Simulation summary

## SrCp2 adsorbed on bare Cu(111), molecular adsorption, coverage 1.14 nm⁻²
vdW-DF2 results
remark: the same calculation in r2SCAN+rVV10 missed its lab check
E$_{ads}$ (negative for stable adsorption): -0.90 eV

## amorphous HfO$_{2}$ bearing 6.7 OH per nm², with adsorbed CF$_{2}$, molecular adsorption, coverage 0.84 nm⁻²
RPA@PBEsol//r2SCAN+rVV10 results
remark: not checked against measurements; partly dissociated, with a bond stretched by over 18%; one small patch, and a learned potential made the glass; at best metastable, as a reacted form is lower in r2SCAN+rVV10; a bond of the surface opens
E$_{ads}$ (negative for stable adsorption): -1.27 eV

## SiHCl3 adsorbed on Mo(111)
optB88-vdW//rev-vdW-DF2 results
remark: the same calculation in rev-vdW-DF2 missed its lab check; some starts fell apart, so it may be short-lived
adsorption energy (negative values indicate binding): -0.77 eV
E$_{f}$ [HCl(g)/SiH$_{4}$(g)/H$_{2}$(g) reference]: -3.27 eV

## amorphous Al$_{2}$O$_{3}$ bearing 7.2 OH per nm², with adsorbed CF$_{4}$, molecular adsorption, coverage 0.90 nm⁻²
r2SCAN+rVV10 results
remark: not checked against measurements; one small patch, and a learned potential made the glass; the surface is metastable, as it has a lower form; a bond of the surface opens
E$_{ads}$ (negative for stable adsorption): -0.41 eV

## acetic acid adsorbed on dried amorphous SiO2, with strained, exposed Si and 1.4 free OH per nm², molecular adsorption, coverage 0.69 nm⁻²
HSE06-D3//r2SCAN+rVV10 results
remark: the same calculation in r2SCAN+rVV10 missed its lab check; one small patch, and a learned potential made the glass; the surface is metastable, as it has a lower form; at best metastable, as a reacted form is lower in r2SCAN+rVV10
E$_{ads}$ (negative for stable adsorption): -1.46 eV

## Ru(EtCp)2 adsorbed on β-Si3N4(0001) with 6.0 OH and 6.0 NH per nm², molecular adsorption, coverage 0.67 nm⁻²
ωB97M-V//r2SCAN+rVV10 results
remark: not checked against measurements; the surface is metastable, as it has a lower form
E$_{ads}$ (negative for stable adsorption): -0.92 eV

## SiMeCl3 adsorbed on a free monolayer of MoS2, coverage 0.72 per nm², intact
r2SCAN+rVV10 in VASP results
remark: not checked against measurements
E$_{ads}$ (negative for stable adsorption): -0.39 eV

## CF$_{2}$ adsorbed on Si(111) with monolayer CH$_{3}$ termination of the top Si atoms, molecular adsorption, coverage 0.87 nm⁻²
RPBE-D3//r2SCAN+rVV10 results
remark: not checked against measurements; at best metastable, as a reacted form is lower in r2SCAN+rVV10
E$_{ads}$ (negative for stable adsorption): -0.10 eV

## O$_{3}$/Ir(211) adsorption system
r2SCAN+rVV10//rev-vdW-DF2 results
remark: the same calculation in rev-vdW-DF2 missed its lab check; a stray imaginary mode, so a lower structure may lie near; some starts fell apart, so it may be short-lived
adsorption energy (negative values indicate binding): -3.92 eV
formation energy ΔE$_{f}$ with respect to gaseous H$_{2}$O and H$_{2}$: 5.34 eV

## GaMe3 adsorbed on hydroxylated rutile SnO2(110), with 4.7 terminal OH and 4.7 bridging OH per nm², molecular adsorption, coverage 0.78 nm⁻²
HSE06-D3//r2SCAN+rVV10 results
remark: not checked against measurements; depends on the slab's thickness
E$_{ads}$ (negative for stable adsorption): -0.89 eV

## cyclo[CH$_{2}$CH$_{2}$CH$_{2}$CH$_{2}$CH$_{2}$]* on Si-terminated hexagonal MoSi$_{2}$(10-11)
r2SCAN+rVV10//rev-vdW-DF2 results
remark: the same calculation in rev-vdW-DF2 missed its lab check
adsorption energy (negative values indicate binding): -0.43 eV
formation energy ΔE$_{f}$ with respect to gaseous CH$_{4}$ and H$_{2}$: 3.50 eV

## CF$_{4}$ adsorbate on a clean amorphous InGaZnO$_{4}$ substrate, molecular adsorption, coverage 0.86 nm⁻²
HSE06-D3//r2SCAN+rVV10 results
remark: not checked against measurements; one small patch, and a learned potential made the glass
E$_{ads}$ (negative for stable adsorption): -0.31 eV

## SiH$_{2}$Cl$_{2}$ on Ni/Si-terminated NiSi(111) with preadsorbed acac (1.9 nm⁻²), 1.54 nm² cell, acac: acetylacetonate
rev-vdW-DF2 results
remark: this method missed its lab check on clean surfaces
adsorption energy (negative values indicate binding): -0.52 eV

## atomic F adsorbed on bare cubic TaN(100), distorted, at an adsorbate coverage of 0.65 per square nanometre
RPA@PBEsol//r2SCAN+rVV10 results
remark: not checked against measurements; distant slab atoms move, so it may depend on the cell's size; the thin slab distorts; the surface is metastable, as it has a lower form
E$_{ads}$ (negative for stable adsorption): -5.22 eV

## Al/Sc-terminated Al$_{3}$Sc(111) with adsorbed AlBr
optB88-vdW//rev-vdW-DF2 results
remark: the same calculation in rev-vdW-DF2 missed its lab check
adsorption energy (negative values indicate binding): -1.99 eV
E$_{f}$ [reference phases: Al(s), HBr(g), H$_{2}$(g)]: -1.79 eV

## HCHO adsorbed on the clean anatase TiO$_{2}$(101) surface, molecular adsorption, coverage 0.86 nm⁻²
RPBE-D3//r2SCAN+rVV10 results
E$_{ads}$ (negative for stable adsorption): -0.54 eV

## CH$_{3}$I/Rh(111) adsorption system
rev-vdW-DF2 results
remark: this method missed its lab check
adsorption energy (negative values indicate binding): -1.20 eV
E$_{f}$ [CH$_{4}$(g)/HI(g)/H$_{2}$(g) reference]: -0.54 eV

## CH$_{3}$CH(CH$_{3}$)CH$_{3}$* on Al-terminated RuAl(100)
optB88-vdW//rev-vdW-DF2 results
remark: the same calculation in rev-vdW-DF2 missed its lab check
adsorption energy (negative values indicate binding): -0.44 eV
formation energy ΔE$_{f}$ with respect to gaseous CH$_{4}$ and H$_{2}$: 1.46 eV

## MoF6 adsorbed on bare β-Mo2N(001), coverage 0.69 per nm², intact
vdW-DF2 results
remark: the same calculation in r2SCAN+rVV10 missed its lab check; partly dissociated, with a bond stretched by over 18%; the surface is metastable, as it has a lower form
E$_{ads}$ (negative for stable adsorption): -3.63 eV

## Al/Rh-terminated RhAl(110) with adsorbed CH$_{3}$CCC(CH$_{3}$)O
optB88-vdW//rev-vdW-DF2 results
remark: the same calculation in rev-vdW-DF2 missed its lab check
adsorption energy (negative values indicate binding): -2.76 eV
E$_{f}$ [CH$_{4}$(g)/H$_{2}$O(g)/H$_{2}$(g) reference]: 4.57 eV

## BuOH adsorbed on Co(0001), with a full layer of H in fcc hollows, molecular adsorption, coverage 1.19 nm⁻²
vdW-DF2 results
remark: not checked against measurements
E$_{ads}$ (negative for stable adsorption): -0.43 eV

## CH4 adsorbed on Si-terminated NbSi2(10-12)
RPBE//rev-vdW-DF2 results
remark: the same calculation in rev-vdW-DF2 missed its lab check
adsorption energy (negative values indicate binding): 0.06 eV

## GaEt3 adsorbed on hydroxylated wurtzite ZnO(10-10), with 3.0 terminal OH, 3.0 bridging OH and 3.0 H2O per nm², molecular adsorption, coverage 0.75 nm⁻²
ωB97M-V//r2SCAN+rVV10 results
remark: not checked against measurements
E$_{ads}$ (negative for stable adsorption): -1.25 eV

## HNMe2 adsorbed on bare InP(110), molecular adsorption, coverage 0.68 nm⁻²
HSE06-D3//r2SCAN+rVV10 results
remark: the same calculation in r2SCAN+rVV10 missed its lab check
E$_{ads}$ (negative for stable adsorption): -1.47 eV